TASK run on C2H12N12O4 (C2/c), at 2 GPa finished: calculated minimum vertical band gap = 2.413 eV
PET-OMAD-S (machine-learned potential) run on tetragonal W-Ta compound W5Ta (P4/mmm), biaxially strained by +1% in the (001) plane finished: ΔE vs. the undeformed cell = 3.988 meV per atom, average in-plane stress (σ_xx + σ_yy)/2 (tensile > 0) = 3.974 GPa
r2SCAN run on PdInSn (R3m) finished: density of electronic states g(E) within roughly 0.2 eV on either side of the Fermi level = 0.419 states/eV per atom, Fermi velocity averaged over the Fermi surface = 7.662 10⁵ m/s
PET-OMat-S (machine-learned potential) run on cubic Ti-Mn-Co-Sn compound TiMnCoSn (F-43m) finished: bulk modulus B = 161 GPa